First-principles data

Compound  Symmetry  System  Functional  V/N [Å^3/atom]
hexagonal NbB$_{2}$  -  (10-10) plane strained biaxially by +3.6%  DFT-HSE06  10
SrCaZnP$_{2}$  Cmc2$_{1}$  (001) plane strained biaxially by -2%  DFT-PBEsol  22